## Pca2₁ ZrO2 with 6.25% Ba on cation sites, compensated by vacancies on 3.12% of O sites, ε_biax = -2%, (111) film, one Zr30Ba2O62 SQS, monodomain, axes: 1 long, 3 along P (P = 0 in fluorite)
r2SCAN+rVV10 results
remark: not checked against measurements
effective piezoelectric coefficient d33,f of a clamped film along the film normal: -13.08 pm/V

## wurtzite LiI, 180° domain wall, (11-20) wall plane, armchair inversion domain wall, biaxial strain of +3% normal to the polar axis
HSE06 on r2SCAN+rVV10 geometries results
remark: not checked against measurements
σDW: 17.4 mJ/m²
domain-wall sideways-motion barrier per unit area (entire wall advancing one step): 20.8 mJ/m²

## electron-impact ion-pair formation from gas-phase Sb(NH2) giving Sb⁺ + NH2⁻
ωB97M-V//ωB97X-D3(BJ) results
remark: not checked against measurements; a ground state's spin is unsure; an atom's spin-orbit lowering may be too small
thermodynamic energy threshold E_thr at 0 K: 10.30 eV

## Al3Ni2 (P-3m1), randomly placed Ni atoms on Al sites, Al-site fraction 20%, overall site fraction 12.0/100
DFT-PBEsol results
density of states at the Fermi level: 0.55 states/(eV atom)

## Ti_5/ML-MoS2 (ML = monolayer), lowest-energy structure found, unreacted with the surface
r2SCAN+rVV10 results
remark: this method missed its lab check; rests on an intact structure that is metastable against reacting with the surface
Eb/n relative to isolated adatoms (positive = attractive): 1.11 eV
binding energy of one atom to the rest of the adsorbed cluster, relative to an isolated adatom (positive if bound): 1.41 eV
energy per atom above the bulk-metal reference: 1.34 eV
per-atom atomisation energy of the adsorbed cluster into gas-phase atoms, leaving the clean slab: 3.53 eV
dissociation energy into adsorbed 3-atom and 2-atom clusters: 1.32 eV

## gas-phase dissociative ionization e⁻ + SiHMe2Cl → SiHMe2 + Cl⁺ + 2 e⁻
CCSD(T)//ωB97X-D3(BJ) results
remark: not checked against measurements
thermodynamic energy threshold E_thr at 0 K: 17.82 eV

## clean Si(001)-2×1, with one Ga atom in the nearest like top site that isn't bonded to the site, reaction SiH2Cl2(g) → SiHCl2* + H* (dissociative adsorption) at the two atoms of one dimer (bare Si and bare Si), 2.36 nm² cell
rev-vdW-DF2//r2SCAN+rVV10 results
remark: not checked against measurements
E_ads before reaction (negative = bound): -0.56 eV
energy change on going from the separated reactants to the product: -2.19 eV

## transition state of the gas-phase abstraction Pt(MeCp)(CH3)3 + H → Pt(MeCp)(CH2)(CH3)2 + H2, on the doublet potential energy surface
ωB97X-D3(BJ) results
interatomic distance R(C-H) of the cleaving bond: 1.36 Å
breaking-bond C-H MBO: 0.49
forming H–H bond length: 0.95 Å
Mayer bond order for the newly forming hydrogen–hydrogen bond: 0.46